| Crystal | Space group | System | Theory | Remark | Result |
|---|---|---|---|---|---|
| TlCu4S3 | P4/mmm | - | PBEsol | - | K0 60 GPa |
| ZrAuGa2 | P4/mmm | - | HSE06 | - | electronic density of states near the Fermi level (within about 0.2 eV) 0.274 states/eV per atom; average Fermi velocity 8.202 10⁵ m/s; modulus of rigidity (Hill average) 55.22 GPa; Hill-averaged Young's modulus 144.2 GPa; elastic constant C11 182.3 GPa; elastic constant C12 109.4 GPa |
| Ca3MgO4 | Pmmm | - | MACE-MPA-0 (machine-learned potential) | - | formation energy per atom -3.0 eV atom⁻¹ |
| ZnPbSn2S2Se2 | P2/m | - | PBEsol | - | volume 24 Å³ per atom |
| CdGa | P-6m2 | at the lattice parameters of MgGa | r²SCAN | - | electronic density of states near the Fermi level (within about 0.2 eV) 0.372 states/eV per atom; direction-averaged Drude plasma frequency 10.68 eV; in-plane Drude plasma frequency 10.72 eV; intraband plasma energy for polarisation parallel to the c axis 10.59 eV; ⟨ρλ⟩ (orientational average) 6.574 10⁻¹⁶ Ω m²; in-plane ρλ product 6.572 10⁻¹⁶ Ω m² |
| RuNO2F6 | Cmmm | at a pressure of 1.5 GPa | r²SCAN+rVV10 | - | volume 12 Å³ per atom |
| Cs2SrSn2Se2S2 | C2/m | - | HSE06 | doubtful: the cell and its end members may not have kept one structure | ΔE_mix vs. C2/m Cs2SrSn2Se4 and C2/m Cs2SrSn2S4 -0.554 meV per atom |
| Mg3ScS4 | Cmmm | - | r²SCAN | - | λep 0.223; electronic MFP λe (T = 300 K) 8.481 nm |
| BaZn5 | P6/mmm | - | PBEsol | - | density ρ 6.360 g cm⁻³; ⟨dNN⟩ 2.696 angstrom; cell parameter a 4.271 angstrom; c-axis lattice parameter 7.672 angstrom; mean first-shell distance ⟨R⟩ for the Zn site 2.695 angstrom |
| MgZnO2 | R-3m | +1.8% shear strain between [0001] and [11-20] | HSE06+BSE | - | refractive index n at 589 nm with electron-hole interaction 2.023 |
| Ca2Mg3Pd2 | C2/m | biaxially strained by +2% in the (001) plane | HISS | - | volume 24 Å³ per atom |
| ZrTiPdPtSi2 | I212121 | - | PBEsol | - | volume 17 Å³ per atom |
| CaGeF6 | Fm-3m | - | vdW-DF2 | - | volume 18 Å³ per atom |
| ZrV2TaN4 | P2/m | - | SevenNet-0 (machine-learned potential) | - | volume 10 Å³ per atom |
| Zr3Ti3Ge2P | P-62m | - | HISS | - | theoretical band gap Eg 0.0 eV |
| Te2AsPSe | C2/m | - | r²SCAN+rVV10 | doubtful: it includes the strain energy of another functional's geometry | ΔE_mix vs. R-3m Te2As2Se and R-3m Te2P2Se 7.106 meV per atom |
| CaCu2GeS4 | I222 | - | LAK | doubtful: it includes the strain energy of another functional's geometry | formation energy per atom -0.9 eV atom⁻¹ |
| Sc2RuFe | P4/mmm | - | r²SCAN | doubtful | formation energy per atom -0.3 eV atom⁻¹ |
| Sc2BiSbSe4Te2 | Cm | - | HSE06+D3(BJ) | - | theoretical Eg (direct) 1.146 eV; mh* (harmonic average over directions) 0.234 mₑ |
| BeZnGe2Sb3P | P1 | - | HISS | - | theoretical band gap Eg 0.9 eV |
| ordered Hf0.25Zr0.75S0.25Te1.75 | P3m1 | - | rVV10 | without LO-TO splitting | ω_max(Γ) 258 1/cm |
| LaYNb4Ru6 | I4/mmm | - | r²SCAN+SOC | - | formation energy per atom -0.3 eV atom⁻¹ |
| VPdNi2Ge2 | P4mm | at a pressure of 15 GPa | r²SCAN | - | cell parameter a 3.490 angstrom; c-axis lattice parameter 6.102 angstrom; density ρ 9.385 g cm⁻³; ⟨dNN⟩ 2.364 angstrom; shortest bond length from Ni to its first coordination sphere 2.328 angstrom; longest Ni bond length in the first coordination shell 2.783 angstrom |
| PdAu3 | Fmmm | - | HSE06 | - | electronic density of states near the Fermi level (within about 0.4 eV) 0.239 states/eV per atom |